Calculated properties

Crystal  Space group  Case  Method  Remark  Change in the relaxed work of separation per Ta atom (its segregation energy from the crystal to the new surface, negative if it embrittles) [eV]  Relative change in the relaxed work of separation (from the pure crystal's) [%]
Al  Fm3̄m  cleavage fracture on a (111) plane decorated with Ta_Al substitutional defects, 3.63 Ta atoms/nm² (1 per 4 primitive surface cells), charge-neutral supercell, cleaved between atomic layers 2.30 Å apart  RPBE on rescaled r2SCAN geometries  the same calculation in r2SCAN missed its lab check  0.45  16.5